crystal & symmetry & case & theory & work function φ [eV] \\
\hline
(010)-oriented monoclinic Ni$_2$GaAs surface & No. 14 & ISPIN = 1 & DFT (r2SCAN) & 4.71 \\
(10$\bar{1}$4)-oriented rhombohedral CoMnN$_2$ surface & No. 166 & - & DFT (r2SCAN) & 4.03 \\
(001)-oriented monoclinic W$_4$MoO$_{12}$ surface & No. 12 & - & DFT (r2SCAN) & 4.19 \\
(213)-oriented tetragonal MoZnAl$_2$ surface & No. 139 & - & DFT (r2SCAN) & 4.32 \\
(010)-oriented monoclinic MnAl$_5$ surface & No. 12 & - & DFT (r2SCAN) & 4.04 \\
(310)-oriented A15 Nb$_3$Ir surface & - & - & DFT (r2SCAN) & 4.06 \\
(103)-oriented tetragonal Fe$_2$Be surface & No. 140 & - & DFT (r2SCAN) & 4.13 \\
(11$\bar{2}$3)-oriented rhombohedral Th$_2$TiAl$_3$ surface & No. 166 & - & DFT (r2SCAN) & 3.63 \\
(010)-oriented orthorhombic Ti$_3$NiO surface & No. 63 & ISPIN = 1 & DFT-PBEsol & 3.83 \\
(102)-oriented tetragonal YFe$_2$Ge$_2$ surface & No. 139 & - & DFT (r2SCAN) & 3.81 \\
(100)-oriented orthorhombic Co$_3$In$_2$Sn$_2$ surface & No. 71 & - & DFT (r2SCAN) & 4.45 \\
Ca2Pd4Ge3 & Cmce & (111) surface & DFT (r2SCAN) & 3.23 \\
(10$\bar{1}$2)-oriented Ti$_2$GaN MAX phase surface & - & - & DFT (r2SCAN) & 3.56 \\
(100)-oriented orthorhombic V$_6$Mo$_5$Al surface & No. 71 & - & DFT (r2SCAN) & 4.69 \\
MgNi2Si2 & Cmcm & (112) surface, no spin & DFT (r2SCAN) & 4.57 \\
(201)-oriented monoclinic Ca$_4$Ni$_2$RhC$_5$ surface & No. 12 & ISPIN = 1 & DFT (r2SCAN) & 3.10 \\
(110)-oriented tetragonal ScTi$_2$Co$_3$ surface & No. 123 & - & DFT (r2SCAN) & 4.10 \\
(012)-oriented monoclinic Hf$_2$NiAs surface & No. 11 & ISPIN = 1 & DFT (r2SCAN) & 3.78 \\
(331)-oriented Heusler Ni$_2$MnSb surface & - & - & DFT (r2SCAN) & 4.58 \\
(011)-oriented MnP-type NiGe surface & - & ISPIN = 1 & DFT (r2SCAN) & 4.74 \\
(201)-oriented monoclinic MgPd$_3$P$_2$ surface & No. 12 & - & DFT (r2SCAN) & 4.27 \\
(103)-oriented tetragonal SmCuP$_2$ surface & No. 139 & - & DFT (r2SCAN) & 3.61 \\
(100)-oriented orthorhombic Ti$_3$CuGa$_2$ surface & No. 65 & - & DFT (r2SCAN) & 4.04 \\
(01$\bar{1}$5)-oriented rhombohedral Zr$_2$FeCo$_3$ surface & No. 166 & - & DFT (r2SCAN) & 3.98 \\
(001)-oriented tetragonal TaSiAs surface & No. 129 & - & DFT (r2SCAN) & 5.21 \\
(10$\bar{1}$0)-oriented hexagonal MnFeAl surface & No. 194 & - & DFT (r2SCAN) & 3.63 \\
(112)-oriented tetragonal BaPd$_2$InSn surface & No. 129 & - & DFT (r2SCAN) & 3.42 \\
(001)-oriented tetragonal Ba$_2$RhO$_4$ surface & No. 139 & - & DFT (r2SCAN) & 2.60 \\
(131)-oriented orthorhombic LaNi$_4$Si surface & No. 65 & ISPIN = 1 & DFT (r2SCAN) & 3.69 \\
(130)-oriented orthorhombic Fe$_3$Al$_2$Si$_4$ surface & No. 63 & ISPIN = 1 & DFT (r2SCAN) & 4.68 \\
(51$\bar{1}$)-oriented monoclinic YAu$_3$Ga$_2$ surface & No. 12 & - & DFT (r2SCAN) & 4.26 \\
Zr2IrAl3 & R-3m & (12-32) surface & DFT (r2SCAN) & 3.88 \\